Q: What does DFT-r2SCAN give for Na2Ba3Bi2Zn2Zr2O7 (space group I4/mmm)?
A: The volume is 19.0 Å³/atom.

Q: What does DFT-r2SCAN give for ThCr2Si2-type LaNi2As2?
A: The volume is 17.4 Å³/atom.

Q: What does DFT-HSE06 give for monoclinic Y2CoMnO6 (space group No. 14)?
A: The volume is 10.9 Å³/atom.

Q: What does DFT-r2SCAN give for cubic Ca3PdN (space group No. 221)?
A: The volume is 21.8 Å³/atom.

Q: What does r2SCANh give for triclinic TaW8Sb15O48 (space group No. 1)?
A: The volume is 14.1 Å³/atom.

Q: What does r2SCAN+rVV10 give for tetragonal CuHgZnAlTe4 (space group No. 82)?
A: The volume is 29.0 Å³/atom.

Task: estimate the r2SCAN+rVV10 result for Th7Sc3Pt7Au3Pb7Sn3 (space group R3m).
Answer: volume 25.5 Å³/atom

Q: What does DFT-r2SCAN give for Mg47Zn6SnN36 (space group Cm)?
A: The volume is 12.5 Å³/atom.